Computed values

We ran PBEsol on rhombohedral Mg2AuAl3 (R-3m) and found that its incompressibility is 78 GPa.

We ran PBEsol on trigonal ScAl2N3 (P3m1) (under 16 GPa) (remark: without LO-TO splitting) and found that its highest phonon wavenumber at q = 0 (without LO–TO splitting) is 840 cm⁻¹.

When Tl4Pt2S2TeSe (Cm) is calculated with PBEsol (remark: without LO-TO splitting), the highest phonon wavenumber at q = 0 (without LO–TO splitting) is 310 cm⁻¹.

When CdZn3GeO6 (R3m) is calculated with LDA, the V/N is 11.6 Å^3/atom.